DFT results

| Compound | System | Method | Remark | Ionization energy [eV] |
|---|---|---|---|---|
| CdBr2 | atomically thin sheet, lattice parameters set to HgBr2 values | DFT-r2SCAN | - | 7.58 |
| WSe2 | atomically thin sheet | HSEsol | - | 5.59 |
| GaTe | atomically thin sheet | DFT-PBE | - | 5.27 |
| Hf2ZrTiN4Br4 | atomically thin sheet, biaxial in-plane strain ε = +2.25% | DFT-PBE | doubtful | 6.51 |
| Mg2SnBr6 | sheet | DFT-PBEsol | - | 6.26 |
| Hf2ZrTiS8 | sheet | rVV10 | - | 6.40 |
| HfZrO3Te | sheet, +1% uniaxial strain along a shortest lattice vector | DFT-PBE | doubtful | 5.08 |
| SrBiSe2F | sheet, on the lattice of SrBiS2F | LAK | - | 5.36 |
| InOCl | atomically thin sheet, biaxial in-plane strain ε = +1.2% | DFT-HSE06 | - | 8.79 |
| BiSbSeTe2 | sheet, +4% biaxial strain in its plane | DFT-HSE06 | doubtful | 5.69 |
| Al2TeSe | atomically thin sheet, biaxial in-plane strain ε = +2% | DFT-PBE | doubtful | 5.47 |
| W3S4Se2 | sheet, +4.5% biaxial strain in its plane | DFT-HSE06 | doubtful | 5.51 |